formula & symmetry & case & method & remark & result \\
\hline
Mg₆CoNi₂ & P2 & +2% (001) biaxial strain & EAM (force field) & doubtful: it relaxed to a cell whose proportions differ from the given one's by over 8% & E_strain 3.681 meV/atom; average in-plane normal stress (+ tensile, − compressive) 1.494 GPa \\
CuPt-ordered GaP₀.₅As₀.₅ & R3m & under uniaxial strain of -1.5% in the [0001] direction & MACE-MPA-0 (machine-learned potential) & - & E_strain 1.917 meV/atom; uniaxial stress σ (positive in tension) -1.844 GPa \\